Computed values

Crystal	Case	Functional	Remark	Result
gas-phase protolysis Ru(dmpd)2 + HCl → Ru(dmpd)Cl + Hdmpd	Hdmpd: 2,4-dimethyl-1,3-pentadiene, dmpd: 2,4-dimethylpentadienyl	r²SCAN-D4//ωB97X-D3(BJ)	the same calculation in ωB97M-V missed its lab check on activation energies	enthalpy of the singlet transition state for step 1 of 2 relative to the separated reactants at 298 K 15.5 kJ mol⁻¹
Σ41 (540)[001] symmetric tilt grain boundary in bcc Mo	-	DFT (PBEsol)	not checked against measurements	separation energy 5.17 J/m2
4H-SiC	vanadium replacing Si next to S replacing C, 4H polytype, charge +2, Cs but nearly C3v symmetry, atom: the defect's S, with 3 Si and 1 V as neighbours	RPBE at r²SCAN's lattice	-	Einstein wavenumber ν̃_E in the stiffest direction with the remaining atoms held fixed 393 cm-1
polar orthorhombic (Pca21) HfO2 with Sc on 6.25% of the cation sites and compensating vacancies on 1.56% of the O sites	(111) film at +3% biaxial strain, one quasi-random Hf30Sc2O63 cell	r2SCAN meta-GGA	not checked against measurements	computed E_gap (counting any defect levels) 4.16 eV